Simulation summary

Calculations on ScCuTe2 (No. 156) with r2SCAN+rVV10 yield an energy separation between the two highest valence bands of 0.00 eV.
With r2SCAN meta-GGA, we obtain for IrNi2Cr (No. 119) an imaginary part of the interband dielectric function at 0.5 eV of 86, an imaginary part of the interband dielectric function at 0.75 eV of 107, an imaginary part of the interband dielectric function at 1 eV of 85, an imaginary part of the interband dielectric function at 1.25 eV of 57, an imaginary part of the interband dielectric function at 1.5 eV of 41 and an imaginary part of the interband dielectric function at 2 eV of 30.
With r2SCAN+U, we obtain for NpNa4O5 (No. 87) a shortest Np–O bond length of 2.00 Å and a shortest Na–O bond length of 2.33 Å.
Calculations on Pr5Ge3C (No. 193) with r2SCAN meta-GGA yield a reflectivity at 450 nm of 40 %, a reflectivity at 550 nm of 44 %, a reflectivity at 633 nm of 43 % and a reflectivity at 650 nm of 44 %.